First-principles data

Pd<sub>2</sub>Te<sub>3</sub> (palladium telluride) (R-3m) by DFT (r2SCAN) → density of electronic states g(E) within roughly 0.4 eV on either side of the Fermi level 0.530 states/eV per atom
TmAl2 (Fd-3m) by r2SCAN+SOC → density of electronic states g(E) within roughly 0.4 eV on either side of the Fermi level 1.291 states/eV per atom, maximum local spin moment 1.536 μ_B, maximum absolute m<sub>orb</sub> over all atomic sites 1.079 μ_B
In<sub>7</sub>FeSe<sub>8</sub> (indium iron selenide) (P3m1), dopants close together by DFT (LDA) (remark: doubtful: it includes the strain energy of another functional's geometry) → defect–defect interaction energy (negative if attractive) 0.129 eV
MgRhPdGa (F-43m), neutral Ga-on-Pd antisite, 32-atom cell, from the pure elements by OFR2 → E<sub>form</sub> 2.01 eV
Cs<sub>2</sub>MgI<sub>4</sub> (cesium magnesium iodide) (I4/mmm), (1 0 0)-oriented surface, 11.6 Å thick film by DFT (PBEsol) → E<sub>vac</sub> − E<sub>CBM</sub> 2.62 eV
CrTeSe<sub>4</sub> (P2/m) by hybrid DFT (HSE06) → calculated E<sub>gap</sub> 0.00 eV
LaRhGa intermetallic (P6<sub>3</sub>/mmc), (11-20)-oriented surface, 6.5 Å thick film by DFT (PBEsol) (remark: doubtful: the cell's symmetry or starting geometry may have kept it from a lower structure) → density of electronic states g(E) within roughly 0.2 eV on either side of the Fermi level 0.947 states/eV per atom
BaIrRhP<sub>2</sub> (barium iridium rhodium phosphide) (I-4m2) by DFT (r2SCAN) → a 3.940 Å, c-axis lattice parameter 12.81 Å
Ca<sub>2</sub>Ir<sub>2</sub>Ga intermetallic (Immm), (1 0 0)-oriented surface, 6.0 Å thick film by DFT (LDA) (remark: doubtful) → density of electronic states g(E) within roughly 0.2 eV on either side of the Fermi level 0.774 states/eV per atom
CsCuF3 (P4/mbm), (101) surface, 8.4 Å film by DFT (r2SCAN) → maximum local spin moment 0.770 μ_B
Zr<sub>2</sub>TiN (zirconium titanium nitride) (P6<sub>3</sub>/mmc), (11-20)-oriented surface, 6.3 Å thick film by hybrid DFT (HSE06) (remark: doubtful: it includes the strain energy of another functional's geometry) → γ<sub>surf</sub> 2.11 J/m2
Sc<sub>6</sub>HfZrO<sub>12</sub> (scandium hafnium zirconium oxide) (Pm) by DFT (r2SCAN) → density of electronic states g(E) within roughly 0.4 eV on either side of the Fermi level 0.123 states/eV per atom, Voigt–Reuss–Hill shear modulus 95.04 GPa, E<sub>VRH</sub> 246.5 GPa, enthalpy of mixing ΔH<sub>mix</sub> from the P21/m end members Sc<sub>3</sub>ZrO<sub>6</sub> and Sc<sub>3</sub>HfO<sub>6</sub> 0.126 meV atom⁻¹, ν<sub>H</sub> 0.297, polycrystalline longitudinal elastic wave velocity v<sub>l</sub> 7.727 km s⁻¹
YAuCuIn intermetallic, (110) slab, ≈10-Å-thick layer by rev-vdW-DF2 → WF 3.98 eV
Fr8HfZrTe8 (Amm2) by PBE0 (remark: doubtful: it includes the strain energy of another functional's geometry) → enthalpy of mixing ΔH<sub>mix</sub> from the I-42m end members Fr<sub>4</sub>HfTe<sub>4</sub> and Fr<sub>4</sub>ZrTe<sub>4</sub> 0.033 meV atom⁻¹
CuInGa<sub>4</sub>Se<sub>8</sub> (copper indium gallium selenide) (P-42m), neutral Ga self-interstitial, 28-atom simulation cell, with respect to the elemental phases by optB88-vdW (remark: doubtful: it includes the strain energy of another functional's geometry) → E<sub>form</sub> 2.36 eV
TiPtCuAl intermetallic (F-43m), (1 1 0)-oriented surface, 6.5 Å thick film by r2SCAN+SOC → calculated E<sub>gap</sub> 0.00 eV
Ga5AlP4As2 (Cm), neutral As vacancy, 36-atom cell by hybrid DFT (HSE06) → calculated largest energy gap near the Fermi level 0.975 eV, calculated gap between the highest occupied and lowest unoccupied levels 0.000 eV
PdAu<sub>2</sub>In intermetallic (P4/mmm), neutral vacancy on the Pd sublattice, 32-atom simulation cell, with respect to the elemental phases by DFT (r2SCAN) → E<sub>form</sub> 0.82 eV
ZrTiCu (P4/nmm) by DFT (r2SCAN) → density of electronic states g(E) within roughly 0.2 eV on either side of the Fermi level 0.622 states/eV per atom
NaLiZnO<sub>2</sub> (sodium lithium zinc oxide) (P3m1) by HSEsol → calculated largest energy gap near the Fermi level 3.330 eV, calculated gap between the highest occupied and lowest unoccupied levels 3.330 eV
Ta<sub>2</sub>O<sub>3</sub> (tantalum oxide) (R-3) by DFT (r2SCAN) → heat of formation -2.62 eV atom⁻¹
Pd<sub>9</sub>Au<sub>2</sub>Ag intermetallic (P4/mmm), Ni on the Au site, substitution level 1/4 by DFT (PBEsol) → a 3.904 Å, c-axis lattice parameter 11.69 Å, doped-site bond distance d<sub>avg</sub>, averaged over the 12 nearest neighbours 2.717 Å, relative change in volume per atom -1.540 %
MgCd<sub>3</sub>Hg<sub>4</sub>Te<sub>8</sub> (magnesium cadmium mercury telluride) (Pm), Zn on the Hg site (site 1 of 4), substitution level 1/8 by hybrid DFT (HSE06) → calculated largest energy gap near the Fermi level 0.953 eV, calculated gap between the highest occupied and lowest unoccupied levels 0.953 eV
Tl<sub>3</sub>CdBi intermetallic (P2<sub>1</sub>/m) by HISS → calculated E<sub>gap</sub> 0.00 eV